DFT results

m-hafnia, Hᵢ-Oᵢ complex, charge 0, spin 1/2, about C1 symmetry, nucleus: Hf with 8 O at 2.09 to 2.38 Å, 2.19 Å from the atom with the most spin | PBEsol on HSE06 geometries (remark: this charge is never the stable one; the isotropic part lacks core polarization) | isotropic hyperfine coupling constant of ¹⁷⁷Hf -12.0 MHz | dipolar ¹⁷⁷Hf hyperfine coupling constant T (A∥ = a_iso + 2T) -0.51 MHz